SSeSn in C2/m, No. 12, two-dimensional (2D) nanosheet, 3 monolayers by DFT (r2SCAN) -> CBM depth below vacuum 5.28 eV
(11-20)-oriented CrCsS₂ surface in R-3m, No. 166, t_film = 5.5 Å by DFT (r2SCAN) -> CBM depth below vacuum 2.66 eV